Formula & Space group & Theory & Maximum on-site magnetic moment [μ_B] & Saturation magnetization [T] & Energy gain of the FM state over the most stable alternative spin configuration [meV per magnetic atom] \\
\hline
Cu$_3$PdO$_4$ & Fmmm & r²SCAN+U & 0.67 & 0.00 & -24.1 \\